{"compound": "ScZr3Ir4", "space_group": "Pmmm", "method": "r2SCAN meta-GGA", "nearest-neighbour Zr–Ir distance [Å]": 2.82, "nearest-neighbour Sc–Ir distance [Å]": 2.84}
{"compound": "C14H10O8", "space_group": "No. 15", "method": "r2SCAN+rVV10", "nearest-neighbour H–O distance [Å]": 0.99, "nearest-neighbour C–H distance [Å]": 1.09, "nearest-neighbour C–O distance [Å]": 1.23, "C–C nearest-neighbor distance [Å]": 1.36}
{"compound": "SrCu4Si2", "space_group": "Cmmm", "method": "r2SCAN meta-GGA", "nearest-neighbour Cu–Si distance [Å]": 2.37, "nearest-neighbour Sr–Cu distance [Å]": 3.19}
{"compound": "Ir2Cu3Zn4", "space_group": "No. 12", "method": "r2SCAN meta-GGA", "nearest-neighbour Cu–Zn distance [Å]": 2.54, "nearest-neighbour Ir–Zn distance [Å]": 2.58}